InSe2O5F (space group C2221, orthorhombic), at 300 K | DFT-r2SCAN | κL ∥ a (within one 100 nm grain): 1.4 W/(m·K) | intragrain lattice thermal conductivity along b for a grain size of 100 nm: 1.1 W/(m·K) | intragrain lattice thermal conductivity along c for a grain size of 100 nm: 1.2 W/(m·K)
Sr3YIrO6 (space group R-3c, rhombohedral), at 600 K | DFT-r2SCAN | κL ∥ a (within one 100 nm grain): 2.0 W/(m·K) | intragrain lattice thermal conductivity along b for a grain size of 100 nm: 2.0 W/(m·K) | intragrain lattice thermal conductivity along c for a grain size of 100 nm: 3.3 W/(m·K)
β-CaB4O7, at 600 K | DFT-r2SCAN | κL ∥ a (within one 100 nm grain): 3.6 W/(m·K) | intragrain lattice thermal conductivity along b for a grain size of 100 nm: 5.3 W/(m·K) | intragrain lattice thermal conductivity along c for a grain size of 100 nm: 5.3 W/(m·K)
KAgZrSeS2 (space group P21/m, monoclinic), at 300 K | DFT-r2SCAN | κL ∥ a (within one 100 nm grain): 0.49 W/(m·K) | intragrain lattice thermal conductivity along b for a grain size of 100 nm: 1.4 W/(m·K) | intragrain lattice thermal conductivity along c for a grain size of 100 nm: 0.60 W/(m·K)